We ran DFT-r2SCAN on the (211) surface of L12 PdCu3 in Pm-3m and found that its γ_surf is 1.76 J/m2.
When the (0 1 1) surface plane of Al2Ag10Ca in Fmmm, #69 is calculated with DFT-r2SCAN, the γ_surf is 0.95 J/m2.
When the (3 1 -1) surface plane of Cu2La4O in C2/m, #12 is calculated with r2SCAN+rVV10, the γ_surf is 1.00 J/m2.
When the (30-31) surface plane of Be2Co3Lu in P6/mmm, #191 is calculated with DFT-r2SCAN, the γ_surf is 2.35 J/m2.
When the (11-24) surface of SrPtAs in P63/mmc is calculated with r2SCAN+rVV10, the γ_surf is 1.02 J/m2.
When the (2 1 0) surface plane of strontium yttrium niobate (Sr2YNbO6) in Fm-3m, #225 is calculated with r2SCAN+rVV10 (remark: perhaps lowered by a distortion), the γ_surf is 1.33 J/m2.
We ran DFT-r2SCAN on the (001) surface of HfZrTi2P2 in I4mm and found that its γ_surf is 2.18 J/m2.
We ran r2SCAN+rVV10 on the (0 0 1) surface plane of H6O2TiF6 in P41212, #92 and found that its γ_surf is 0.11 J/m2.
When the (3 1 0) surface plane of β-Mn-type Al2W3C is calculated with DFT-r2SCAN, the γ_surf is 2.39 J/m2.
When the (0 0 1) surface plane of tin dioxide (SnO2) in Fdd2, #43 is calculated with DFT-r2SCAN, the γ_surf is 0.50 J/m2.
When the (0 1 0) surface plane of CrB-type manganese monoboride is calculated with DFT-r2SCAN, the γ_surf is 2.29 J/m2.
We ran DFT-PBEsol on the (3 3 1) surface plane of Heusler Ni2MgSb (non-spin-polarized) (remark: perhaps lowered by a distortion) and found that its γ_surf is 0.99 J/m2.